DFT results

r2SCAN meta-GGA run on GaAs (space group F-43m) doped with 8.1×10²⁰ cm⁻³ Ge occupying 3.7% of the Ga sublattice, ordered doping, neutral -43m-symmetry centers, lattice parameters constrained to those of the undoped r2SCAN crystal (remark: not checked against measurements) finished: mean Ge nearest-neighbour bond length = 2.495 Å, off-site displacement of the germanium atom = 0.00 Å, avg. NN bond length of the replaced host atom (undoped) = 2.454 Å
r2SCAN meta-GGA run on InP (space group F-43m) doped with 6.1×10²⁰ cm⁻³ Ge occupying 3.12% of the P sublattice, ordered array of neutral impurities with -43m local symmetry, at the pure host's r2SCAN+rVV10 lattice parameters (remark: not checked against measurements) finished: mean Ge nearest-neighbour bond length = 2.573 Å, off-site displacement of the germanium atom = 0.00 Å, avg. NN bond length of the replaced host atom (undoped) = 2.549 Å
r2SCAN meta-GGA run on InAs (F-43m) with Ge on 1.56% of the As sites (2.8×10²⁰ cm⁻³), periodic array of neutral dopants, at the undoped r2SCAN+rVV10 lattice, site symmetry -43m (remark: not checked against measurements) finished: mean Ge nearest-neighbour bond length = 2.584 Å, off-site displacement of the germanium atom = 0.00 Å, avg. NN bond length of the replaced host atom (undoped) = 2.634 Å
r2SCAN meta-GGA run on P6_3mc GaN with a substitutional Ge_Ga concentration of 6.1×10²⁰ cm⁻³ (1.39% of Ga sites), ordered doping, neutral 3m-symmetry centers, lattice parameters constrained to those of the undoped r2SCAN crystal (remark: not checked against measurements) finished: mean Ge nearest-neighbour bond length = 1.887 Å, length of the shortest bond to germanium = 1.885 Å, longest bond distance from Ge to its first coordination shell = 1.891 Å, off-site displacement of the germanium atom = 0.00 Å, avg. NN bond length of the replaced host atom (undoped) = 1.948 Å
r2SCAN meta-GGA run on 3C-SiC (space group F-43m) with 1.56% of the Si atoms replaced by Ge (7.6×10²⁰ cm⁻³), ordered doping, neutral -43m-symmetry centers, lattice parameters constrained to those of the undoped r2SCAN crystal (remark: not checked against measurements) finished: mean Ge nearest-neighbour bond length = 1.957 Å, off-site displacement of the germanium atom = 0.00 Å, avg. NN bond length of the replaced host atom (undoped) = 1.887 Å
r2SCAN meta-GGA run on rhombohedral InGaZnO₄ (R3m) with Ge substituting for 25% of the Ga (3.1×10²¹ dopants per cm³), crystal with Ga and Zn in separate layers, periodic array of neutral dopants, at the undoped r2SCAN lattice, site symmetry 3m (remark: not checked against measurements) finished: mean Ge nearest-neighbour bond length = 1.870 Å, length of the shortest bond to germanium = 1.841 Å, longest bond distance from Ge to its first coordination shell = 1.925 Å, off-site displacement of the germanium atom = 0.00 Å, avg. NN bond length of the replaced host atom (undoped) = 1.932 Å
r2SCAN meta-GGA run on rhombohedral InGaZnO₄ (R3m) with Ge substituting for 11.1% of the Ga (1.4×10²¹ dopants per cm³), crystal with Ga and Zn in separate layers, periodic array of neutral dopants, at the undoped r2SCAN lattice, site symmetry m (remark: not checked against measurements; the cell's shape limits the site symmetry) finished: mean Ge nearest-neighbour bond length = 1.860 Å, length of the shortest bond to germanium = 1.835 Å, longest bond distance from Ge to its first coordination shell = 1.909 Å, off-site displacement of the germanium atom = 0.01 Å, avg. NN bond length of the replaced host atom (undoped) = 1.932 Å